compound, case, functional, remark, spin-up resistance-area product [fΩ m²], spin-down resistance-area product [fΩ m²]
Mn at the Σ11(113)[1-10] STGB in bcc Mo, "dopant on Mo site, 3.04 dopant atoms/nm²", PBEsol + Landauer transport, the same calculation in r2SCAN missed its lab check on pure metals' clean boundaries; the functionals differ widely on the added resistance; what a magnetic solute adds depends strongly on the functional; the functionals differ on the solute's moment; may not be converged; its magnetic state is unsure, 1.74, 1.74
Co substituting for Ni at the Σ5 (210)[001] symmetric tilt grain boundary in CsCl-type NiAl, 2.73 solute atoms per nm², PBEsol + Landauer transport, the same calculation in r2SCAN missed its lab check on pure metals' clean boundaries; the solute hardly binds there; the solute's site lies off the boundary plane; what a magnetic solute adds depends strongly on the functional; the functionals differ on the solute's moment; may not be converged; its magnetic state is unsure, 1.83, 1.83